We ran PET-OMat-S+D3(BJ) (machine-learned potential) on Al substituting for Si in B20 CoSi (P213) (1 in 16) and found that its substitution energy is 0.11 eV.
We ran DFT (PBEsol) on Cu substituting for Ni in Y2PdNiBi2 (R3m) (1 in 4) and found that its substitution energy is 0.79 eV.
When As_Te in WZrS2Te2 (#187) (1 in every 8 substituted) is calculated with r2SCAN+rVV10 (remark: doubtful: it includes the strain energy of another functional's geometry), the substitution energy is 0.74 eV.
We ran DFT (r2SCAN) on In substituting for Sn (site 1 of 2) in SnGeSiN4 (Pm) (1 in 4) and found that its substitution energy is 1.56 eV.
When N_S in tungstenite (tungsten disulfide) (#194) (+2% biaxial strain in the (0001) plane, 1/16 doping) is calculated with DFT (LDA) (remark: doubtful: it includes the strain energy of another functional's geometry), the substitution energy is 1.40 eV.
We ran DFT (PBE) on P_C (next to 1 Nb and 5 Ta) in ordered Ta0.75Nb0.25C (#65) (1 in every 16 substituted) and found that its substitution energy is 1.78 eV.
We ran DFT (PBEsol) on Y_La (6-fold site) in La3Ag4Sn4 (#12) (1 in every 9 substituted) and found that its substitution energy is 0.27 eV.
We ran PBE+D3(BJ) on Sb substituting for W in WMoS4 (P-6m2) (1 in 4) and found that its substitution energy is 5.46 eV.
We ran PBE+D3(BJ) on Sb_Ge (site 1 of 2) in GeSe2 (germanium diselenide) (#43) (1 in every 12 substituted) (remark: doubtful: it includes the strain energy of another functional's geometry) and found that its substitution energy is 0.75 eV.
We ran MACE-MPA-0 (machine-learned potential) on Co_Ru (next to 1 Ge, 6 Ru and 6 Si) in ordered RuGe0.25Si0.75 (#146) (1 in every 16 substituted) and found that its substitution energy is 0.27 eV.
When Sb_S (site 5 of 6) in NbSnS3Se (#8) (1 in every 18 substituted) is calculated with r2SCAN+D3(BJ), the substitution energy is 1.72 eV.
We ran SevenNet-l3i5 (machine-learned potential) on Hf_Mo in MoCrC2 (#194) (1 in every 8 substituted) and found that its substitution energy is -0.51 eV.
We ran DFT (PBE) on P substituting for O (4-fold site) in Sr2HfTiO6 (I4/m) (1 in 24) and found that its substitution energy is 7.19 eV.
We ran PET-OMat-S (machine-learned potential) on Sc_W in a sheet of WTe2 (tungsten ditelluride) (1 in every 12 substituted) and found that its substitution energy is -1.86 eV.
When Tc_Re in ReNCl4 (rhenium nitride tetrachloride) (#79) (1 in every 4 substituted) is calculated with r2SCAN+rVV10 (remark: doubtful: it includes the strain energy of another functional's geometry), the substitution energy is 0.39 eV.
We ran AM05 on Nb_Mo in a sheet of ordered W0.5Mo0.5O2 (1 in every 6 substituted) and found that its substitution energy is -1.27 eV.
When N_O (next to 1 Zr) in ordered PbZr0.5Ti0.5O3 (#6) (1 in every 18 substituted) is calculated with SevenNet-l3i5 (machine-learned potential), the substitution energy is 4.53 eV.
When Pd_Co in CoAgAl4 (#166) (1 in every 4 substituted) is calculated with PET-OMat-S (machine-learned potential), the substitution energy is -0.81 eV.
We ran vdW-DF on Hf_Sc (site 1 of 3) in Sc5AlN6 (#12) (1 in every 15 substituted) (remark: doubtful: it includes the strain energy of another functional's geometry) and found that its substitution energy is -0.02 eV.
When Al_Ge in ordered RuGe0.5Si0.5 (#123) (1 in every 8 substituted) is calculated with PET-MAD-S 1.6 (machine-learned potential), the substitution energy is -1.59 eV.
We ran DFT (LDA) on Sc_Sn in ordered Sn0.2Si0.8C (#156) (1 in every 4 substituted) (remark: doubtful: it includes the strain energy of another functional's geometry) and found that its substitution energy is -1.10 eV.
When I substituting for Te (next to 3 Ge and 3 Sb) in GeBi2Sb2Te7 (P-3m1) (1 in 21) is calculated with rev-vdW-DF2, the substitution energy is -0.10 eV.
We ran DFT (LDA) on Cu substituting for Pd in PdS2 (Pbca) (1 in 8) (remark: doubtful: it includes the strain energy of another functional's geometry) and found that its substitution energy is 0.45 eV.
We ran MACE-MPA-0 (machine-learned potential) on Nb_V in WVS2Te2 (#187) (1 in every 4 substituted) (remark: doubtful: it includes the strain energy of another functional's geometry) and found that its substitution energy is 0.07 eV.
When Cr substituting for Mo (site 3 of 3) in W2Mo5 (C2/m) (1 in 20) is calculated with DFT (r2SCAN) (remark: doubtful: it includes the strain energy of another functional's geometry), the substitution energy is 0.64 eV.
When Cu_Ag in LiAgTa2O6 (#146) (1 in every 4 substituted) is calculated with DFT (PBEsol) (remark: doubtful), the substitution energy is -0.14 eV.
When W_Mo (next to 4 S and 2 Se) in ordered MoS1.5Se0.5 (#2) (1 in every 8 substituted) is calculated with MS2 (remark: doubtful: it includes the strain energy of another functional's geometry), the substitution energy is 0.23 eV.
We ran DFT (PBEsol) on Br_S (site 1 of 2) in ordered Mg0.5Hg0.5Se0.25S0.75 (#42) (1 in every 12 substituted) and found that its substitution energy is 0.30 eV.
When Se_S (next to 1 Hg and 3 Zn) in ordered Hg0.5Zn0.5S (#186) (1 in every 16 substituted) is calculated with PET-OMAD-S (machine-learned potential), the substitution energy is 0.13 eV.
We ran optB88-vdW on As_Se (site 4 of 4) in Hf2ZrS2Se4 (#8) (1 in every 12 substituted) (remark: doubtful: it includes the strain energy of another functional's geometry) and found that its substitution energy is 2.11 eV.
When Ge substituting for Ga in ScInGa2O6 (P-3m1) (1 in 6) is calculated with DFT (PBEsol), the substitution energy is 1.82 eV.
When Mo substituting for Nb in HfTaNbC3 (I4mm) (1 in 5) is calculated with DFT (r2SCAN), the substitution energy is 1.56 eV.